Computed values

## orthorhombic TiCuGaAl (Pmmm, orthorhombic)
HSE results
calculated energy band gap: 0.0 eV

## hexagonal KGeP (P6_3mc, hexagonal)
GGA-PBEsol results
Debye temperature derived from elastic moduli: 325.2 K